Compound & Space group & Method & Result \\
\hline
orthorhombic Ti₂NbV₂B₆ & Cmmm & r²SCAN & electric field gradient V_zz at Ti 1.40 ×10²¹ V/m²; EFG asymmetry parameter η at the Ti site 0.72; magnitude of e²qQ/h at the Ti site 8.34 MHz; highest nuclear quadrupole resonance frequency of titanium 1.69 MHz; electric field gradient V_zz at Nb 4.05 ×10²¹ V/m²; EFG asymmetry parameter η at the Nb site 0.12 \\
HgZr2Br4 & C2/m & r2SCAN+rVV10 & electric field gradient V_zz at Zr -2.16 ×10²¹ V/m²; EFG asymmetry parameter η at the Zr site 0.13; magnitude of e²qQ/h at the Zr site 9.21 MHz; highest nuclear quadrupole resonance frequency of zirconium 2.75 MHz \\
trigonal CsPbTmBr₆ & P312 & r2SCAN+rVV10 & electric field gradient V_zz at Br -9.89 ×10²¹ V/m²; EFG asymmetry parameter η at the Br site 0.50; magnitude of e²qQ/h at the Br site 73.8 MHz; highest nuclear quadrupole resonance frequency of bromine 38.4 MHz \\
tetragonal BaMn₂Am₂O₇ & I4/mmm & r2SCAN+U & electric field gradient V_zz at Ba 8.93 ×10²¹ V/m²; EFG asymmetry parameter η at the Ba site 0.00; magnitude of e²qQ/h at the Ba site 51.0 MHz; highest nuclear quadrupole resonance frequency of barium 25.5 MHz; electric field gradient V_zz at Mn 0.67 ×10²¹ V/m²; EFG asymmetry parameter η at the Mn site 0.00 \\
rhombohedral Ti₃RuSe₆ & R3̄ & r²SCAN & electric field gradient V_zz at Ru 1.51 ×10²¹ V/m²; EFG asymmetry parameter η at the Ru site 0.00; magnitude of e²qQ/h at the Ru site 16.8 MHz; highest nuclear quadrupole resonance frequency of ruthenium 5.05 MHz; electric field gradient V_zz at Se 9.69 ×10²¹ V/m²; EFG asymmetry parameter η at the Se site 0.29 \\
tetragonal CoNiGa₂ & P4/mmm & r²SCAN & electric field gradient V_zz at Co 0.99 ×10²¹ V/m²; EFG asymmetry parameter η at the Co site 0.00; magnitude of e²qQ/h at the Co site 10.0 MHz; highest nuclear quadrupole resonance frequency of cobalt 2.15 MHz; electric field gradient V_zz at Ni -0.40 ×10²¹ V/m²; EFG asymmetry parameter η at the Ni site 0.00 \\
ScIrZn2 & I4/mmm & r²SCAN & electric field gradient V_zz at Sc 6.13 ×10²¹ V/m²; EFG asymmetry parameter η at the Sc site 0.00; magnitude of e²qQ/h at the Sc site 32.6 MHz; highest nuclear quadrupole resonance frequency of scandium 6.99 MHz; electric field gradient V_zz at Zn -4.90 ×10²¹ V/m²; EFG asymmetry parameter η at the Zn site 0.00 \\
orthorhombic SrNiAl₃ & Pnma & r²SCAN & electric field gradient V_zz at Sr 5.63 ×10²¹ V/m²; EFG asymmetry parameter η at the Sr site 0.07; magnitude of e²qQ/h at the Sr site 41.5 MHz; highest nuclear quadrupole resonance frequency of strontium 6.92 MHz; electric field gradient V_zz at Ni 2.27 ×10²¹ V/m²; EFG asymmetry parameter η at the Ni site 0.83 \\
monoclinic TiFe₂Pd₈ & C2/m & r²SCAN & electric field gradient V_zz at Ti -0.90 ×10²¹ V/m²; EFG asymmetry parameter η at the Ti site 0.60; magnitude of e²qQ/h at the Ti site 5.35 MHz; highest nuclear quadrupole resonance frequency of titanium 1.10 MHz; electric field gradient V_zz at Fe 1.20 ×10²¹ V/m²; EFG asymmetry parameter η at the Fe site 0.31 \\
Nb2CuP & P21/m & r²SCAN & electric field gradient V_zz at Cu 2.52 ×10²¹ V/m²; EFG asymmetry parameter η at the Cu site 0.38; magnitude of e²qQ/h at the Cu site 13.4 MHz; highest nuclear quadrupole resonance frequency of copper 6.86 MHz; electric field gradient V_zz at P 0.94 ×10²¹ V/m²; EFG asymmetry parameter η at the P site 0.63 \\
orthorhombic Bi₂BrF₅ & Immm & r²SCAN & electric field gradient V_zz at Bi 11.8 ×10²¹ V/m²; EFG asymmetry parameter η at the Bi site 0.72; magnitude of e²qQ/h at the Bi site 120 MHz; highest nuclear quadrupole resonance frequency of bismuth 19.2 MHz; electric field gradient V_zz at Br -19.9 ×10²¹ V/m²; EFG asymmetry parameter η at the Br site 0.35 \\
orthorhombic Pt₃Zn₂Al & Cmmm & r²SCAN & electric field gradient V_zz at Al -0.93 ×10²¹ V/m²; EFG asymmetry parameter η at the Al site 0.51; magnitude of e²qQ/h at the Al site 3.31 MHz; highest nuclear quadrupole resonance frequency of aluminum 0.950 MHz \\
orthorhombic Fe₂Co₅Si & Pbam & r²SCAN & electric field gradient V_zz at Fe -2.09 ×10²¹ V/m²; EFG asymmetry parameter η at the Fe site 0.34; electric field gradient V_zz at Si -1.02 ×10²¹ V/m²; EFG asymmetry parameter η at the Si site 0.48 \\
monoclinic Tl₂Cu₂ThTe₄ & C2/m & r2SCAN+rVV10 & electric field gradient V_zz at Tl 2.75 ×10²¹ V/m²; EFG asymmetry parameter η at the Tl site 0.86; electric field gradient V_zz at Cu 1.23 ×10²¹ V/m²; EFG asymmetry parameter η at the Cu site 0.26; magnitude of e²qQ/h at the Cu site 6.56 MHz; highest nuclear quadrupole resonance frequency of copper 3.32 MHz \\
NaCeRhH6 & F-43m & r²SCAN & electric field gradient V_zz at Na 0.00 ×10²¹ V/m²; electric field gradient V_zz at H 0.65 ×10²¹ V/m²; EFG asymmetry parameter η at the H site 0.46; magnitude of e²qQ/h at the H site 0.045 MHz; highest nuclear quadrupole resonance frequency of hydrogen 0.039 MHz \\
SrPdGaSn & R3m & r²SCAN & electric field gradient V_zz at Sn -1.71 ×10²¹ V/m²; EFG asymmetry parameter η at the Sn site 0.00 \\